| crystal | symmetry | case | theory | e²qQ/h for ⁶⁹Ga [MHz] | N↑ − N↓ in the atom's Voronoi cell [electrons] |
|---|---|---|---|---|---|
| wurtzite GaN | P63mc | Na on Ga's site, charge 0, spin 1, about Cs symmetry, nucleus: Ga with 4 N at 1.87 to 1.98 Å, 3.96 Å from the atom with the most spin | r2SCAN on HSE06 geometries | -17.2 | -0.002 |